Computed values

1. Pd₆TaZn (P4/mmm): HSE06 formation energy per atom -0.63 eV per atom
2. Mo₆Nb₂W (C2/m): GAM electronic DOS in a window of about ±0.2 eV centered on the Fermi energy 0.492 states/eV per atom
3. AuS₂Sr (R-3m): PBEsol lowest ω_opt(Γ) (< 0 if imaginary) 68.18 1/cm
4. AlNaSe₄Si (I-4): PBEsol hole eff. mass (directional harmonic avg.) 1.113 m_0, G_Hill 11.83 GPa, VRH Young's modulus 30.26 GPa, C11 47.53 GPa, C12 10.67 GPa
5. Si₂W₃ (P4/mbm), +1% isotropic strain within the (001) plane: PET-OMat-S (machine-learned potential) V/N 14.7 Å³/atom
6. ErSeI (Pmmn), -0.5% biaxial strain in the (001) plane: r2SCAN+D3(BJ) (remark: not the ground state) maximum local spin moment 2.856 Bohr magnetons
7. Al₃Rh₂Ru (P-3m1): mBEEF electronic DOS in a window of about ±0.2 eV centered on the Fermi energy 0.186 states/eV per atom
8. BaPtCdGa2 (I-4m2): r²SCAN formation energy per atom -0.55 eV per atom
9. C₂₀H₁₈F₂N₂O₄ (P-1), P = 0.5 GPa: rVV10 maximum distance from O to its first-shell neighbors 1.268 Å, ΔV/V0 -2.711 %
10. HfIr2Cu (P4/mmm): HSE06 computed Eg 0.00 eV
11. AgCo₂In₂Pd₃ (R3m): r²SCAN V/N 15.8 Å³/atom
12. CdS₂Se₃Zn₄ (Imm2), -2% isotropic strain within the (100) plane: PBEsol+D3(BJ) hole eff. mass (directional harmonic avg.) 0.289 m_0, energy relative to the unstrained structure 6.121 meV/atom, mean biaxial stress (tension positive) -2.239 GPa